Calculated properties

## baddeleyite (ZrO2), nearest-neighbor Si_Zr–C_O pair, charge +1, spin 1/2, on the O site with 4 Zr at a mean 2.21 Å, about C1 symmetry, nucleus: Zr with 7 O at 2.02 to 2.41 Å, 3.39 Å from the atom with the most spin
DD-PBE0 on HSE06 geometries results
remark: this charge is never the stable one; the isotropic part is numerically unsure by about 3 MHz; the isotropic part lacks core polarization
a_iso(⁹¹Zr): -6.30 MHz

## HfZrO4 (space group Pc), W on Hf's site next to a vacancy of O, polar orthorhombic phase, Hf and Zr in alternate (001) planes, charge +3, spin 1/2, on the O site with 2 Hf and 2 Zr at a mean 2.19 Å, about C1 symmetry, nucleus: Zr with 7 O at 2.03 to 2.32 Å, 3.4 Å from the atom with the most spin
HSE06 hybrid DFT results
remark: hardly checked against measurements for such a metal; the isotropic part is numerically unsure by about 3 MHz; the isotropic part lacks core polarization
a_iso(⁹¹Zr): -25.0 MHz

## ZrSiO4 (space group I41/amd), Y on Zr's site next to interstitial H, charge -1, spin 1/2, about C1 symmetry, nucleus: Zr with 8 O at 2.16 to 2.35 Å and 1 H at 2.55 Å, with the most spin
DD-PBE0 on HSE06 geometries results
remark: hardly checked against measurements for such a metal; this charge is never the stable one; much of the isotropic part may be the PAW potential's error; the isotropic part is numerically unsure by about 3 MHz; the orbital term is left out, and may be large; the isotropic part lacks core polarization
a_iso(⁹¹Zr): 179 MHz